{"formula": "2H-MoTe2", "sg": "P6_3/mmc, no. 194", "case": "at a pressure of 0.5 GPa", "xc": "DFT-PBEsol", "hole effective mass mh* harmonically averaged over directions [m_e]": 1.482}
{"formula": "AuCl", "case": "two-dimensional structure, under an in-plane biaxial strain of -1%", "xc": "WC", "hole effective mass mh* harmonically averaged over directions [m_e]": 0.558}
{"formula": "Cd2GeO6Sn", "sg": "R3, no. 146", "xc": "DFT-PBE", "hole effective mass mh* harmonically averaged over directions [m_e]": 2.025}
{"formula": "BIn3N6Y2", "sg": "Cm, no. 8", "xc": "DFT-PBE", "remark": "doubtful", "hole effective mass mh* harmonically averaged over directions [m_e]": 1.320}
{"formula": "Na2Pb6BiSbO12", "sg": "R-3", "xc": "PBE+D3", "hole effective mass mh* harmonically averaged over directions [m_e]": 1.139}
{"formula": "petedunnite (CaO6Si2Zn)", "sg": "C2/c, no. 15", "xc": "DFT-r2SCAN", "hole effective mass mh* harmonically averaged over directions [m_e]": 2.406}
{"formula": "C2SiTi", "sg": "P3m1, no. 156", "case": "using the ZrSiC2 cell parameters", "xc": "rev-vdW-DF2", "hole effective mass mh* harmonically averaged over directions [m_e]": 0.773}
{"formula": "GeSi7", "sg": "R3m", "case": "+3% uniaxial strain along [0001]", "xc": "DFT-PBEsol", "hole effective mass mh* harmonically averaged over directions [m_e]": 0.198, "energy difference ΔE with respect to the unstrained lattice [meV atom⁻¹]": 9.596, "uniaxial stress (tension positive) [GPa]": 5.034}
{"formula": "S5Se3W4", "sg": "P3m1, no. 156", "case": "(0001) in-plane biaxial strain of -3%, no out-of-plane cell relaxation", "xc": "DFT (LDA)", "hole effective mass mh* harmonically averaged over directions [m_e]": 1.035}
{"formula": "K4AgAuSbAs", "sg": "Cm", "case": "+1.5% biaxial strain in the (001) plane", "xc": "DFT-PBEsol", "hole effective mass mh* harmonically averaged over directions [m_e]": 1.382, "energy difference ΔE with respect to the unstrained lattice [meV atom⁻¹]": 1.652, "average in-plane stress (tensile positive) [GPa]": 0.569}
{"formula": "KNiPS4", "sg": "P4_2/mnm, no. 136", "xc": "DFT-PBEsol", "remark": "doubtful", "hole effective mass mh* harmonically averaged over directions [m_e]": 4.308}
{"formula": "Ge3N8Sn3", "sg": "C2, no. 5", "xc": "DFT-r2SCAN", "hole effective mass mh* harmonically averaged over directions [m_e]": 1.528}
{"formula": "SSeW", "case": "two-dimensional structure, under an in-plane biaxial strain of +0.8%", "xc": "GFN1-xTB (tight binding)", "remark": "doubtful", "hole effective mass mh* harmonically averaged over directions [m_e]": 0.761}
{"formula": "PtS4Zr", "sg": "P2/m, no. 10", "xc": "PBE+D3(BJ)", "hole effective mass mh* harmonically averaged over directions [m_e]": 0.517}
{"formula": "Hf2O10Zr3", "sg": "R-3m, no. 166", "case": "(0001) in-plane biaxial strain of +3%, no out-of-plane cell relaxation", "xc": "RPBE", "hole effective mass mh* harmonically averaged over directions [m_e]": 0.725}
{"formula": "N2PbSi", "sg": "P3m1, no. 156", "case": "+1% equibiaxial strain in (0001)", "xc": "r2SCAN+rVV10", "hole effective mass mh* harmonically averaged over directions [m_e]": 0.480, "energy difference ΔE with respect to the unstrained lattice [meV atom⁻¹]": 3.348, "average in-plane stress (tensile positive) [GPa]": 3.459}